Simulation summary

AgAlS₂ (101)/ZnP₂ (001) stack; r²SCAN+rVV10 with HSE06 band edges; VBO (AgAlS₂ relative to ZnP₂) -0.48 eV; CBO (AgAlS₂ relative to ZnP₂) 0.59 eV
C2/c VS4(11-1) on P63/mmc BaAgSb(11-20); r²SCAN+rVV10 with HSE06 band edges; VBO (VS₄ relative to BaAgSb) -0.94 eV; CBO (VS₄ relative to BaAgSb) 0.26 eV